Computed values

Ti₆Co₅Ni in Immm was studied in MACE-MPA-0 (machine-learned potential), where its formation energy equals -0.38 eV per atom.

Au₂CdZn in I4/mmm was studied in SCAN (remark: doubtful: it includes the strain energy of another functional's geometry), where its formation energy equals -0.21 eV per atom.

Within r2SCAN, Ga₅Al₂P₄Sb₃ in R3m is found to have a formation energy of -0.31 eV per atom.

Ag8In in I4/mmm was studied in PET-MAD-S 1.6 (machine-learned potential), where its formation energy equals -0.01 eV per atom.

Within r²SCAN+rVV10, Ni₅SnP in P4/mmm is found to have a formation energy of -0.36 eV per atom.

Within r2SCAN, Co₃Cu₈ in C2/m (remark: doubtful: it includes the strain energy of another functional's geometry) is found to have a formation energy of 0.11 eV per atom.

Within r2SCAN, UCu₂Ge₂ in I4/mmm is found to have a formation energy of -0.34 eV per atom.

CrIr₇ in Fm3̄m was studied in HSE06, where its formation energy equals -0.10 eV per atom.

Within optB88-vdW, Al6N4PAs in P3m1 is found to have a formation energy of -1.09 eV per atom.

Within LAK, Ag₂CuIn₂ in I4/mmm (remark: doubtful: it includes the strain energy of another functional's geometry) is found to have a formation energy of 0.14 eV per atom.

Within r2SCAN, Ni₅Co₂SiGe₃ in P3m1 (remark: doubtful: it includes the strain energy of another functional's geometry) is found to have a formation energy of -0.16 eV per atom.

LaPtGeSi in Cmcm was studied in PBEsol, where its formation energy equals -1.08 eV per atom.

Within r2SCAN, Sc₂FeAl₄Ga₂ in I4/mmm is found to have a formation energy of -0.44 eV per atom.

AgLiIn₂Te₄ in Aem2 was studied in AM05 (remark: doubtful: it includes the strain energy of another functional's geometry), where its formation energy equals -0.39 eV per atom.

Within SevenNet-l3i5 (machine-learned potential), Nb2TiCrN4 in Imma is found to have a formation energy of -0.91 eV per atom.

Sc₂ZrIn in P4/mmm was studied in MS0, where its formation energy equals -0.31 eV per atom.

Within MACE-MPA-0 (machine-learned potential), Sr₄In₂P in I4₁/amd is found to have a formation energy of -0.50 eV per atom.

Within PBEsol, Cu₂Al₂Se₂TeS in P1 is found to have a formation energy of -0.56 eV per atom.

Within PBEsol, Pb₂CuReO₆ in Fm3̄m is found to have a formation energy of -1.17 eV per atom.

Within r²SCAN+SOC, Ta₃MoC₄ in I4/mmm is found to have a formation energy of -0.52 eV per atom.

Within r2SCAN, Ti₄MoAl₃ in P4/mmm is found to have a formation energy of -0.36 eV per atom.

Within r2SCAN, Ba₂BiNbO₆ in I4/m is found to have a formation energy of -2.75 eV per atom.

Na₂MnTeO₆ in R3 (magnetic ordering: ferromagnetic) was studied in PBEsol, where its formation energy equals -1.61 eV per atom.

Within MACE-MPA-0 (machine-learned potential), Ag₃Pd₅ in Imm2 is found to have a formation energy of -0.03 eV per atom.